When orthorhombic La3PdZn3 (Imm2) is calculated with DFT (r2SCAN), the modulus of rigidity (G) is 9.3 GPa, the Young's modulus is 26.2 GPa, the Poisson coefficient is 0.41, the mass density is 6.77 g/cc, the K is 44.5 GPa and the universal anisotropy index A^U is 6.0.